Computed values

the surface reaction Ta(CH₃)₃(NH₃)Cl₂* → Ta(CH₃)₂(NH₃)Cl₂* + CH₃* on the N termination of ε-phase TaN(101̄1) was studied in rev-vdW-DF2 (remark: this method puts whole depositions too far uphill), where its reaction energy with each species adsorbed separately equals -1.29 eV. Within RPBE//r2SCAN+rVV10, the etch step *RuCl + *Cl → RuCl2(g) (the Ru is an adatom, and takes Cl from the terrace) on Ru(0001) with a terrace Cl coverage of 4.0 nm⁻² (surface unit cell of 1.01 nm²) (remark: not checked against measurements; the open-shell product is less sure) is found to have a net reaction energy after product desorption of 3.43 eV and a desorption energy of the gas-phase product from its most stable adsorbed configuration found of 3.39 eV.